r2SCAN+rVV10 run on Gd₂MoO₆ [C2/c] finished: average volume per atom = 13.1 Å³/atom
r2SCAN+rVV10 run on Sr5As2Te2 [Cmcm], (130) surface finished: surface energy γ = 0.54 J/m^2
r2SCAN+rVV10 run on MoFeSi [Cmcm] finished: enthalpy of formation = -0.35 eV per atom
r2SCAN run on SnMoO₄ [P2₁3] finished: average volume per atom = 16.4 Å³/atom
r2SCAN+rVV10 run on Cs₄Mg₃GeI₁₂(022̄1) slab [R3̄m] finished: surface energy γ = 0.23 J/m^2
HSE06 run on Ba₃GeI₂ [C2/m] finished: enthalpy of formation = -1.37 eV per atom
r2SCAN run on Cu3AuO4 [P2/m] finished: enthalpy of formation = -0.55 eV per atom
r2SCAN run on K3Nb3O6(BO3)2 [Pmc21] finished: calculated band-gap energy = 2.92 eV
r2SCAN run on Mg5In2Ga4O8(PO4)4 [C2/m] finished: theoretical density = 4.58 g/cm³, energy relative to competing phases = 38 meV per atom, cohesive energy Ec = 5.20 eV per atom
SCAN run on BeAl₁₄SiC₁₂ [Cm] finished: average volume per atom = 11.1 Å³/atom
r2SCAN run on Ti35N36 [P3m1] finished: bulk modulus B = 294 GPa
the study of doping limits (r2SCAN, against HSE06's band edges) run on anatase TiO₂ finished: Fermi-level limit for hole doping, measured upward from the top of the valence band = 1.74 eV, n-type doping limit below the conduction band minimum = -0.94 eV
r2SCAN+rVV10 run on Ir₃AuBi₈ [R3̄] finished: net spin moment = 0.00 μ_B/atom
r2SCAN run on Sm₂LuAu₃Sb₄ [I4̄2d] finished: average volume per atom = 24.5 Å³/atom
r2SCAN run on Co₃NiCu₈ [P3m1] finished: average volume per atom = 11.2 Å³/atom
r2SCAN run on Cu2ZnSiS4 [Pmn21], (120) surface finished: surface energy γ = 0.33 J/m^2
r2SCAN run on CaPtSn₂(105) slab [Immm] finished: electron work function = 3.98 eV
r2SCAN run on HfCu3 [P63/mmc], (10-10) surface finished: electron work function = 4.35 eV
r2SCAN+rVV10 run on Sr₅Ir₄As₄Cl₂F₄(001) slab [I4/mmm] finished: electron work function = 3.67 eV
r2SCAN run on Pt5Hg3 [P4/mmm] finished: average volume per atom = 17.0 Å³/atom
HSE06 run on LiMgNiZn₃ [R3m] finished: net spin moment = 0.00 μ_B/atom
r2SCAN run on MgZnSiO₄ [Pnma] finished: average volume per atom = 10.4 Å³/atom
RPBE run on MnTiN₂(110) slab [P4/nmm], slab: large finished: hydrogen adsorption energy calculated with the RPBE functional = -0.12 eV, OH adsorption energy (RPBE) = -0.56 eV, RPBE adsorption energy difference ΔE_H − ΔE_OH = 0.44 eV
PBEsol run on Ni₄CdGa₃Bi [P4/nmm] finished: theoretical density = 9.67 g/cm³, energy relative to competing phases = 75 meV per atom, density of states at the Fermi energy = 0.42 per eV per atom